Computed values

rev-vdW-DF2 gives CHCCHCHO on Pt(111) (remark: this method missed its lab check) a reaction energy to form it from the gases CH4, H2O and H2 of 4.89 eV.

RPBE//rev-vdW-DF2 predicts that Ni(CH3N(CH3)CH2C(CH3)O)(dmap) adsorbed on Al-terminated Ni2Al3(10-11) (dmap: 1-dimethylamino-2-propoxide) (remark: the same calculation in rev-vdW-DF2 missed its lab check; a bond is so stretched that an adsorbate may be little more than its pieces) has a formation energy (reference states: Ni(s), CH4(g), H2O(g), NH3(g), H2(g)) of 10.02 eV.

DFT-r2SCAN predicts that interstitial-type F defect near the boundary of non-crystalline Al2O3 on non-crystalline InGaZn4O7 (3.7 Å into the amorphous Al2O3 from interface 1, bonded to 1 Al at charge +1, bonded to 2 Al at charge -1, Fermi level at the VBM of amorphous InGaZn4O7, against F2 molecules) (remark: one site in one model; includes a wider rearrangement of the stack; the defect moves or rebonds away from this site; its depth differs with its charge; not checked against measurements) has a formation energy, charge state +1 of -1.36 eV.

DD-PBE0 gives a-In-Zn-O (In:Zn = 2:1) containing an Cl_i defect (at a site where it rests at charge -1 as a chloride ion, with Cl bonded to Zn at 2.23 Å, In at 2.79 Å, Fermi level at the conduction band minimum, against ½Cl2) (remark: a learned potential made the glass; not checked against measurements; one site in one model) a formation energy of the defect in the -1 charge state of -0.70 eV.

DFT-HSE06 gives a Ga vacancy near the interface of Al2O3 on Ga-terminated GaAs(001) (6.1 Å into the GaAs from interface 1, the upper cation-terminated (001) face of GaAs against Al2O3, at a site bonded to 4 As, Fermi level at the VBM of GaAs, against α-Ga) (remark: one site in one model; the defect moves or rebonds away from this site; not converged with the cell's size; a hybrid's energy for a metal is a doubtful reference; not checked against measurements) a formation energy, charge state +1 of 3.07 eV.

RPBE//rev-vdW-DF2 gives H(ads) on NiAl(110) with Al/Ni termination and 6.4 O(ads) per nm² already present (0.94 nm² cell) (remark: the same calculation in rev-vdW-DF2 missed its lab check on clean surfaces; the search may have missed a lower arrangement of the layer) a formation energy E_f with respect to gaseous H2 of -0.19 eV and an E_ads − E_ads(clean surface), positive if weaker of -0.01 eV.

rev-vdW-DF2 gives CHOH adsorbed on O-precovered Ru(0001) with 5.9 O atoms per nm² (1.02 nm² cell) (remark: this method missed its lab check on clean surfaces) a reaction energy to form it from the gases CH4, H2O and H2 of 1.18 eV.

rev-vdW-DF2 gives CH3NCH adsorbed on the ZrAl3(110) surface, D0₂₃ structure, Al-terminated (remark: this method missed its lab check) a reaction energy to form it from the gases CH4, NH3 and H2 of 1.64 eV.

DFT-r2SCAN predicts that interstitial-type O defect near the boundary of non-crystalline HfO2 on non-crystalline In2O3 (2.5 Å into the amorphous HfO2 from interface 1, bonded to 2 Hf + 1 O at charge +2, bonded to 3 Hf at charge -2, Fermi level at the VBM of amorphous In2O3, against O2 molecules) (remark: one site in one model; includes a wider rearrangement of the stack; the defect moves or rebonds away from this site; not converged with the cell's size; its depth differs with its charge; not checked against measurements) has a formation energy, charge state -2 of 1.15 eV.

RPBE//rev-vdW-DF2 gives AlH(CH3) adsorbed on Al/Sc-terminated Al3Sc(111) precovered with 2.5 (MeCp) per nm² (2.03 nm² cell) (remark: the same calculation in rev-vdW-DF2 missed its lab check on clean surfaces; the surface itself rearranges; may include a further rebuilding of the surface) a formation energy with respect to solid Al and gas-phase CH4 of 0.62 eV.

optB88-vdW//rev-vdW-DF2 gives adsorbed CH2CH2OH on Rh(111) with preadsorbed CH2CHCH2 at 3.0 per nm² (1.01 nm² cell) (remark: the same calculation in rev-vdW-DF2 missed its lab check on clean surfaces) a reaction energy to form it from the gases CH4, H2O and H2 of 1.71 eV and an E_ads − E_ads(clean surface), positive if weaker of 0.37 eV.

optB88-vdW//rev-vdW-DF2 gives C2 adsorbed on O-precovered Mo(321) with 18.9 O atoms per nm² (1.11 nm² cell) (remark: the same calculation in rev-vdW-DF2 missed its lab check on clean surfaces; the surface itself rearranges; the layer rearranges into a higher form than its reference, and a lower one may exist; an adsorbed state may be short-lived; the layer has a lower arrangement that the search missed; may include a further rebuilding of the surface) a formation energy relative to CH4(g) and H2(g) of 5.25 eV and an E_ads − E_ads(clean surface), positive if weaker of 3.50 eV.

DFT-HSE06 gives an H-occupied O vacancy in amorphous Ga-Zn oxide with Ga:Zn = 2:1 (mean over 13 sites with 2 Ga + 1 Zn around the site, Fermi level at the conduction band minimum, against ½O2 and ½H2) (remark: a learned potential made the glass; not checked against measurements) a formation energy of the defect in the +1 charge state of 3.75 eV.

rev-vdW-DF2 predicts that CCHCHCHCC on Al/Ru-terminated RuAl(110) (remark: this method missed its lab check) has a formation energy relative to CH4(g) and H2(g) of 6.46 eV.

DFT-r2SCAN gives substitutional Hf on the Si site near the Si(001) surface covered with HfO2 (2.7 Å into the Si from interface 2, the lower (001) face of Si against HfO2, at a site bonded to 4 Si, Fermi level at the VBM of Si, against hcp Hf and Si) (remark: one site in one model; not converged with the cell's size; not checked against measurements) a formation energy, charge state +1 of 2.24 eV and a formation energy, charge state 0 of 2.03 eV.

DFT-r2SCAN predicts that a Si vacancy near the nitrided SiO2/4H-SiC interfaces on both polar faces (3.8 Å into the 4H-SiC from interface 2, the C face, (000-1), of 4H-SiC against nitrided SiO2, at a site bonded to 4 C, Fermi level at the VBM of 4H-SiC, against Si) (remark: one site in one model; the defect moves or rebonds away from this site; its rebonding leaves an atom further out short of a bond; not checked against measurements) has a formation energy, charge state +2 of 4.70 eV and a formation energy, charge state +1 of 5.55 eV.

DFT-HSE06 gives H interstitial near the a-SiO2/β-Ga2O3(010) interface (5.3 Å into the β-Ga2O3 from interface 2, bonded to 1 O at charge +1, bonded to 1 O at charge -1, Fermi level at the VBM of β-Ga2O3, against H2 molecules) (remark: one site in one model; not checked against measurements) a formation energy, charge state +1 of -3.01 eV.

rev-vdW-DF2 predicts that SiHCl2 on the Ni/Si-terminated (111) surface of NiSi at an initial CO coverage of 8.6 nm⁻² (1.16 nm² cell) (remark: this method missed its lab check on clean surfaces; the layer rearranges into a higher form than its reference, and a lower one may exist) has a reaction energy to form it from the gases HCl, SiH4 and H2 of -1.74 eV and an E_ads − E_ads(clean surface), positive if weaker of 0.91 eV.

DFT-r2SCAN gives interstitial-type O defect near the boundary of non-crystalline Al2O3 on non-crystalline In3GaZn2O8 (1.5 Å into the amorphous Al2O3 from interface 2, bonded to 2 O at charge +2, bonded to 2 Al + 1 Ga at charge -2, Fermi level at the VBM of amorphous In3GaZn2O8, against O2 molecules) (remark: one site in one model; its depth differs with its charge; not checked against measurements) a formation energy, charge state +1 of 0.84 eV.

HISS gives interstitial H in the HfO2/Ge(001) interface region (0.5 Å into the Ge from interface 2, the lower (001) face of Ge against HfO2, bonded to 1 O at charge +1, bonded to 1 O at charge -1, Fermi level at the VBM of Ge, against H2 molecules) (remark: one site in one model; the H stays a proton, with its electrons on the stack's own atoms; its depth differs with its charge; not checked against measurements) a formation energy, charge state -1 of 0.47 eV.

r2SCAN+rVV10 predicts that S_O near the amorphous HfO2/WS2 monolayer heterointerface (3.0 Å into the amorphous HfO2 from interface 1, at a site bonded to 3 Hf, Fermi level at the VBM of monolayer WS2, against orthorhombic S8 and O2 molecules) (remark: one site in one model; includes a wider rearrangement of the stack; not converged with the cell's size; not checked against measurements) has a formation energy, charge state +4 of 1.78 eV, a formation energy, charge state +3 of 3.17 eV and a formation energy, charge state +2 of 3.11 eV.

HISS gives F_O in amorphous In-Ga-Zn-O (In:Ga:Zn = 1:3:6) (at an O site originally bonded to Zn at 1.92 Å, Zn at 1.97 Å, Ga at 2.03 Å, In at 2.23 Å, Fermi level at the conduction band minimum, against ½F2 and ½O2) (remark: a learned potential made the glass; not checked against measurements; one site in one model; a lower form of another sort isn't counted) a formation energy of the defect in the +1 charge state of -0.15 eV.

HISS predicts that interstitial H near the interface of Si3N4 on the polar faces of Al0.25Ga0.75N (2.0 Å into the Al0.25Ga0.75N from interface 2, the N face, (000-1), of Al0.25Ga0.75N against Si3N4, bonded to 1 N at charge +1, bonded to 3 Al at charge -1, Fermi level at the VBM of Al0.25Ga0.75N, against H2 molecules) (remark: one site in one model; not checked against measurements) has a formation energy, charge state +1 of -2.27 eV, a formation energy, charge state 0 of 2.83 eV and a formation energy, charge state -1 of 4.97 eV.

r2SCAN+rVV10//rev-vdW-DF2 predicts that cyclo[CCHCHCHCHCH] adsorbed on Ru/Si-terminated CsCl-type RuSi(110) precovered with 12.3 Si per nm² (0.97 nm² cell) (remark: the same calculation in rev-vdW-DF2 missed its lab check on clean surfaces; the surface itself rearranges) has a formation energy relative to CH4(g) and H2(g) of 6.92 eV and an E_ads − E_ads(clean surface), positive if weaker of -0.10 eV.